| Crystal | Space group | Case | Method | Remark | Result |
|---|---|---|---|---|---|
| reaction of the silicon oxynitride model cluster Si(OSiH3)2(NH2)-NHSiH3 with aqueous OH⁻ to break the Si–N bond | - | 3 additional explicit water molecules, 1 M etchant, associative mechanism | ωB97M-V/C-PCM//B3LYP-D4 | this method missed its lab check; the change with temperature is unreliable; probably overstates the barrier, as another protonated group would leave first; ωB97M-V's Si-N barriers are far below those from measured etch rates | lg(k/s⁻¹) per bond from Eyring theory at 80 °C and c(etchant) = 1 mol/L 4.1 |
| gaseous Hf(SiMe3)(OMe)3 | - | name: trimethoxo(trimethylsilyl)hafnium | PBE0-D3(BJ)//ωB97X-D3(BJ) | not checked against measurements | vertical IE 7.51 eV; AIE 6.82 eV |
| polar orthorhombic (Pca21) HfO2 with Ta on 12.5% of the cation sites and compensating vacancies on 3.12% of the cation sites | - | stress-free, one quasi-random Hf27Ta4O64 cell, lowest unconstrained path found for polarization reversal in 32 formula units | r2SCAN+rVV10 | not checked against measurements | transition-state energy for polarization switching, relative to the initial polar state 53.6 meV per formula unit |
| amorphous Ga-Zn oxide (Ga:Zn = 2:1) | - | O atom (bonded to 3 Ga at 1.85 to 2.01 Å), defect-free, quenched sample 1 | r2SCAN with semicore states | such values missed their lab check; a learned potential made the glass | C_Q(¹⁷O) 4.84 MHz |
| amorphous In-Ga-O with In:Ga = 2:1 | - | O atom (bonded to 2 In and 1 Ga; 2.47 Å from the defect) at an O vacancy holding one H (charge +1; as H on metal; the missing O was bonded to 1 In and 2 Ga; nearest metals Ga at 2.1 Å, Ga at 2.5 Å, In at 3.1 Å, Ga at 3.2 Å and Ga at 3.6 Å) | HSE06 on r2SCAN geometries | such values missed their lab check; a learned potential made the glass | C_Q(¹⁷O) 4.91 MHz |
| amorphous phase of In-Ga-Zn-O with 1:1:4 cation stoichiometry | - | O atom (bonded to 1 Ga and 3 Zn at 1.92 to 2.04 Å), sample 3, generated by quenching, no defect introduced | r²SCAN | such values missed their lab check; a learned potential made the glass | C_Q(¹⁷O) -2.71 MHz; EFG asymmetry parameter η 0.62 |
| 6-atom Cu cluster on Ru(0001), with a full layer of H in fcc hollows | - | energetically preferred 3D or upright adsorption geometry | r2SCAN+rVV10 | - | shortest Cu-Cu bond length in the cluster 2.30 Å; d_min(H_surf) 1.88 Å; overall charge state of the cluster from Bader charge analysis 1.02 e; net Hirshfeld spin moment of the cluster 0.0 μ_B; binding energy of the cluster to the surface, relative to the free cluster in the same frozen geometry (positive if bound) 8.51 eV |
| gaseous HfH3 | - | name: hafnium trihydride | ωB97M-V//ωB97X-D3(BJ) | not checked against measurements; a ground state's spin is unsure | EA_ad 0.44 eV; vertical detachment energy (VDE) of the anion 0.42 eV |
| gaseous SiH3(CF3) | - | name: (trifluoromethyl)silane | ωB97X-D3(BJ) | - | silicon–hydrogen distance (centre to ligand) 1.477 Å; r(Si-C) 1.931 Å; C-Si-H bond angle 107 deg; H-Si-H bond angle 112 deg |
| reaction C2* → 2 C* on Sc/Si-terminated ScSi(010) (axes c < a < b) | - | - | rev-vdW-DF2 | not checked against measurements | ΔE_rxn (species adsorbed separately) 1.30 eV |
| electron-impact ion-pair formation from gas-phase SnF2I giving SnFI⁺ and F⁻ | - | - | B2GP-PLYP-D3(BJ)//ωB97X-D3(BJ) | not checked against measurements | 0 K thermochemical threshold energy 8.67 eV |
| the aqueous cleavage of the Si-N bond of Si(NH2)3-N(CH3)2 (a cluster model of SiCN) by HF with H3O⁺ | - | 3 further explicit waters, etchant at 1 mol/L, its parts already together, associative path | ωB97M-V/C-PCM//B3LYP-D4 | this method missed its lab check; the change with temperature is unreliable; probably overstates the barrier, as another protonated group would leave first; ωB97M-V's Si-N barriers are far below those from measured etch rates | per-bond log10 TST rate (rate in s⁻¹) for 1 M preassociated etchant at T = 80 °C 7.6 |
| post-reaction complex of the gas-phase protolysis Co(CH2CHCH2)(CO)3 + HCl → CoCl(CO)3 + CH3CHCH2 | - | calculated as a singlet | ωB97X-D3(BJ) | - | H–C distance (bond formed in the reaction) 1.10 Å; Mayer bond order (MBO) of the H–C bond created during the reaction 0.96 |
| clean Cu(100) | - | ordered monolayer of the phosphonic acid C4H11O3P (R-PO(OH)2 → RPO3H* + ½ H2, R = butyl), molecules packed at 4.51 per nm², 2 to a cell | optB88-vdW on rev-vdW-DF2 geometries | this kind of calculation missed its lab check; such changes were mostly too negative; noisy by about 0.05 eV | work function difference (coated minus uncoated) -0.91 eV |
| two-atom system of uncharged Sr and Bi in free space | - | vs. E_cm, classical scattering on the repulsive part of V(r), lowest state found | scalar-relativistic LDA | not checked against measurements | momentum-transfer cross section at 100 eV 5.89 Å²; momentum-transfer cross section at 300 eV 3.68 Å²; momentum-transfer cross section at 1000 eV 2.06 Å²; momentum-transfer cross section at 3000 eV 1.13 Å² |
| (10-10) facet of LaCl3 | - | top La atom (originally bonded to 8 Cl) carrying 1 py (py = pyridine), 1.96 nm² supercell | r2SCAN+rVV10 | - | Bader charge of the La atom 2.15 e; total Bader charge of the ligands 0.08 e; outward relaxation of the La atom 0.20 Å; shortest La–surface bond length 2.94 Å; CN of La to the surface (remaining bonds, excluding ligands) 8 |
| beta-Ga2O3 | C2/m | manganese interstitial (Mn_i), using elemental reference phases for the atomic chemical potentials | rev-vdW-DF2 with HSE06 band edges | a lower state may be missing; an unsure finite-size correction; not checked against measurements | defect formation enthalpy with the Fermi energy at midgap 0.68 eV; q minimizing the formation energy E_f(q) at E_F = E_g/2 above the VBM 4 e |
| bare (010) surface of NiSi (space group Pnma, b < a and b < c) | - | surface Si atom (bonded to 4 Ni and Si, and to Cl of the adsorbate; 0.1 Å above the adsorbate-free surface's top heavy atom; one of 2 alike) beside reacted SnCl4 (split into Cl2Sn (on Ni and Si) and 2 × Cl (on Si)), surface coverage 0.89 nm⁻² | RPBE ΔSCF on r2SCAN+rVV10 geometries | its lab check passed, but had no case like this; the thin slab distorts; the surface is metastable, as it has a lower form; other products may be lower | Fermi-referenced Si 2p3/2 XPS binding energy calibrated to a single measured peak 99.89 eV; silicon 2p3/2 core-electron binding energy shift (ΔCEBE) from the same level in the substrate 0.22 eV |
| gaseous SO2Cl2 | - | name: sulfuryl chloride | PBE0-D3(BJ)//ωB97X-D3(BJ) | not checked against measurements | vertical IE 12.04 eV; AIE 11.65 eV; vertical electron affinity (VEA) 0.96 eV; vertical detachment energy (VDE) of the anion 4.38 eV |
| amorphous SiO2 with 4.1 OH/nm² | - | reaction O-H* + HfCl4 → O-HfCl3* + HCl at a full inhibitor layer of HCOOH (bound by HCOOH + OH* → CHO2* + H2O; 4.1 per nm²), less one molecule per cell,, 10 Pa gas pressure, 1.45 nm² cell | transition-state theory on HSE06-D3(BJ)//r2SCAN+rVV10 | not checked against measurements; one patch of a glass that a learned potential made; the slab has a lower form; with estimated vibrations | log10 of the net turnover frequency in s⁻¹ at 150 °C, neglecting competing reactions 3.8; log10 of the net turnover frequency in s⁻¹ at 250 °C, neglecting competing reactions 3.1; log10 of the net turnover frequency in s⁻¹ at 350 °C, neglecting competing reactions 2.5 |
| SiC | P63mc | interstitial Li at the single Shockley stacking fault (3,1) on (0001), 4H, Zhdanov sequence towards the Si face, q = +1 | HSE06 on r2SCAN geometries (VASP) | not checked against measurements; uncertain by about 0.005 eV from the potential step across the fault | energy of segregation from the guest's lower-energy side of the polar fault to its preferred site within or next to the fault (negative when bound) 0.014 eV |
| surface reaction HF(ads) → F(ads) + H(ads) on Al/Ir-terminated IrAl(110) | - | - | r2SCAN+rVV10//rev-vdW-DF2 | not checked against measurements | ΔE_rxn (species adsorbed separately) -1.03 eV |
| SiH3CH2CHCH2(ads) → CH2CHCH2(ads) + SiH3(ads) on CoSi2(111) with Si termination | - | - | RPBE//rev-vdW-DF2 | not checked against measurements | ΔE_rxn (species adsorbed separately) -0.57 eV |
| β-Si3N4(0001) with 6.0 NH2 and 6.0 NH per nm² | - | surface N atom (bonded to Si, and to Mo of the adsorbate; accepting an H bond from N; level with the adsorbate-free surface's top heavy atom) beside the adsorbed product of the step N-H* + MoCl5 → N-MoCl4* + HCl, coverage 0.67 per nm² | HSE06 ΔSCF on r2SCAN+rVV10 geometries | its lab check passed, but had no case like this; the product may have lower forms | E_B(N 1s) (adsorbate-free surface E_vac = 0, calibrated to one experimental line) 401.22 eV; nitrogen 1s core-electron binding energy shift (ΔCEBE) from the same level in the substrate 0.79 eV |
| the aqueous cleavage of the Si-C bond of Si(CH2SiH3)(OH)2-CH2SiH3 (a cluster model of SiC or SiCO) by HF | - | 3 further explicit waters, etchant at 1 mol/L, dissociative path | ωB97M-V/SMD//B3LYP-D4 | this method missed its lab check | gas-phase electronic energy term in the Gibbs free energy barrier ΔG‡ at 25 °C 119.4 kJ mol⁻¹; implicit solvation term in ΔG‡ (25 °C) -12.8 kJ mol⁻¹; zero-point vibrational energy (ZPVE) contribution to the Gibbs energy of activation at 25 °C -5.2 kJ mol⁻¹; thermal enthalpy term in the activation free energy at 25 °C 3.7 kJ mol⁻¹; −TΔ‡S (25 °C) 42.9 kJ mol⁻¹ |
| dangling bond of C3≡Si• type near the SiO2/4H-SiC(1-100) interface | - | 0.3 Å into the 4H-SiC from interface 1 | HISS | one site in one model; shallow levels aren't counted | equilibrium charge state for E_F = E_VBM of 4H-SiC 1 e; stable charge state at the CBM of 4H-SiC -1 e |
| HfC | Fm-3m | coherent twin boundary through the cations on (111) | LDA on r2SCAN geometries | not checked against measurements | fault energy per unit area 831 mJ/m² |
| Zr | P63/mmc | vacancy-mediated nickel diffusion, substituting for Zr, as a complex with a vacant Zr site | r²SCAN | - | magnetic moment of Ni in the lowest-energy state 0.07 μ_B; relaxation volume in the lowest-energy state -23.1 Å3; minimum Ni-Zr distance in the ground state 2.73 Å |
| a free-standing (111) film of 3 cation layers cut from cubic (Fm-3m) ZrO2 | - | bare, held to its symmetry | one-shot HSE06 on r2SCAN+rVV10 orbitals and geometries | not checked against measurements | ΔE_bulk of the parent phase relative to the m-phase (P21/c) 174.4 meV per cation |
| bare (101) surface of anatase TiO2 | - | ordered monolayer of the sulfonic acid C18H38O3S (R-SO3H → RSO3* + H*, R = octadecyl, H* on a surface anion), molecules packed at 2.58 per nm², 1 to a cell | BEEF-vdW on rev-vdW-DF2 geometries | this kind of calculation missed its lab check; such changes were mostly too negative | coating-induced vacuum level shift without band bending -0.07 eV |
| the gas-phase reaction YEtCl2 → YCl2 + Et | - | - | ωB97M-V//PBE0-D3(BJ) | not checked against measurements | bond dissociation enthalpy, ΔH_298 278.5 kJ mol⁻¹; reaction free energy at 298 K and 1 bar 228 kJ mol⁻¹; reaction free energy at 500 K and 1 bar 191 kJ mol⁻¹; reaction free energy at 700 K and 1 bar 155 kJ mol⁻¹ |
| SiH3(NMe2) adsorbed on TiN(111), with a full layer of NH in the places of the next N | - | adsorbed as the whole molecule, 1.08 per square nanometre | r2SCAN+rVV10 | an idealized termination | shortest H-bond distance r(H···N), surface-donated 2.17 Å |